DFT results

[PET-MAD-S 1.6 (machine-learned potential)] CdIn2SnO6 (R-3) (remark: without LO-TO splitting): highest phonon wavenumber at q = 0 (without LO–TO splitting) = 663 cm⁻¹
[DFT-PBEsol] Zn2Hg2SeTe3 (P3m1) (remark: without LO-TO splitting): highest phonon wavenumber at q = 0 (without LO–TO splitting) = 187 cm⁻¹
[DFT-r2SCAN] NaYOsH6 (F-43m) (remark: without LO-TO splitting): highest phonon wavenumber at q = 0 (without LO–TO splitting) = 2004 cm⁻¹
[PET-OMat-S (machine-learned potential)] Be2Zn5S5Te2 (R3m) (remark: without LO-TO splitting): highest phonon wavenumber at q = 0 (without LO–TO splitting) = 592 cm⁻¹